Calculated properties

* InGa4As5 in I-4: DFT-r2SCAN B0 70 GPa
* Fe-Co-Pt-Mn compound FeCoPtMn in Pmmm, no. 47: SevenNet-0 (machine-learned potential) (remark: not the ground state) B0 204 GPa